Computed values

compound; space group; method; result
orthorhombic NiPNO5; Pmn21; r²SCAN+U+rVV10; "electron effective mass m* (in-plane) 8.5 m_0; DOS effective mass md* of the conduction band 26 m_0; effective density of states in the conduction band at 300 K 3.2e+21 cm^-3; E(next same-spin CB) − E(lowest CB) 0.00 eV; mh* 17 m_0; hole effective mass parallel to the layers 12 m_0"
monoclinic C6H16Cl4N2Pb; P21/c; r²SCAN+rVV10; "electron effective mass m* (in-plane) 0.41 m_0; DOS effective mass md* of the conduction band 1.2 m_0; effective density of states in the conduction band at 300 K 3.4e+19 cm^-3; energy of the next conduction band above the lowest one 0.32 eV; mh* 0.68 m_0; hole effective mass parallel to the layers 0.46 m_0"
monoclinic C16H6CoN10; P21/c; r²SCAN+rVV10; "electron effective mass m* (in-plane) 19 m_0; DOS effective mass md* of the conduction band 9.7 m_0; effective density of states in the conduction band at 300 K 7.5e+20 cm^-3; E(next same-spin CB) − E(lowest CB) 1.33 eV; mh* 2.4 m_0; hole effective mass parallel to the layers 1.6 m_0"
triclinic LaCe2I6; P-1; r²SCAN+rVV10; "electron effective mass m* (in-plane) 29 m_0; DOS effective mass md* of the conduction band 10 m_0; effective density of states in the conduction band at 300 K 8e+20 cm^-3; E(next same-spin CB) − E(lowest CB) 0.01 eV; energy offset to the CBM of the other spin channel 0.10 eV; mh* 2.9 m_0"
C10H8Hg2N6S4; C2/c; r²SCAN+rVV10; "electron effective mass m* (in-plane) 2.1 m_0; DOS effective mass md* of the conduction band 3.6 m_0; effective density of states in the conduction band at 300 K 1.7e+20 cm^-3; energy of the next conduction band above the lowest one 0.00 eV; mh* 6.8 m_0; hole effective mass parallel to the layers 6.1 m_0"
triclinic Mn3(SeO3)4; P-1; r²SCAN+U+rVV10; "electron effective mass m* (in-plane) 5.7 m_0; DOS effective mass md* of the conduction band 3.1 m_0; effective density of states in the conduction band at 300 K 1.4e+20 cm^-3; E(next same-spin CB) − E(lowest CB) 0.07 eV; energy offset to the CBM of the other spin channel 1.81 eV; mh* 7.1 m_0"
monoclinic C8H6FKO3; P21/c; r²SCAN+rVV10; "electron effective mass m* (in-plane) 2.2 m_0; DOS effective mass md* of the conduction band 2.8 m_0; effective density of states in the conduction band at 300 K 1.2e+20 cm^-3; energy of the next conduction band above the lowest one 0.13 eV; mh* 14 m_0; hole effective mass parallel to the layers 9.1 m_0"
monoclinic CdSe6Br2; C2/m; r²SCAN+rVV10; "electron effective mass m* (in-plane) 0.90 m_0; DOS effective mass md* of the conduction band 1.3 m_0; effective density of states in the conduction band at 300 K 3.6e+19 cm^-3; energy of the next conduction band above the lowest one 0.55 eV; mh* 2.9 m_0; hole effective mass parallel to the layers 2.9 m_0"
monoclinic GaV2Cl6; C2/m; r²SCAN+U+rVV10; "electron effective mass m* (in-plane) 3.4 m_0; DOS effective mass md* of the conduction band 7.7 m_0; effective density of states in the conduction band at 300 K 5.4e+20 cm^-3; E(next same-spin CB) − E(lowest CB) 1.93 eV; mh* 4.2 m_0; hole effective mass parallel to the layers 2.9 m_0"
orthorhombic SmDyS2I2; Pmm2; r²SCAN+rVV10; "electron effective mass m* (in-plane) 0.78 m_0; DOS effective mass md* of the conduction band 1.2 m_0; effective density of states in the conduction band at 300 K 3.4e+19 cm^-3; energy of the next conduction band above the lowest one 0.10 eV; mh* 1.1 m_0; hole effective mass parallel to the layers 1.3 m_0"
CuP4Se4I; Cmce; r²SCAN+rVV10; "electron effective mass m* (in-plane) 1.5 m_0; DOS effective mass md* of the conduction band 3.4 m_0; effective density of states in the conduction band at 300 K 1.6e+20 cm^-3; energy of the next conduction band above the lowest one 0.00 eV; mh* 1.1 m_0; hole effective mass parallel to the layers 0.80 m_0"
BiAtCl2; C2/m; r²SCAN+rVV10; "electron effective mass m* (in-plane) 0.44 m_0; DOS effective mass md* of the conduction band 0.60 m_0; effective density of states in the conduction band at 300 K 1.2e+19 cm^-3; energy of the next conduction band above the lowest one 0.48 eV; mh* 2.2 m_0; hole effective mass parallel to the layers 2.4 m_0"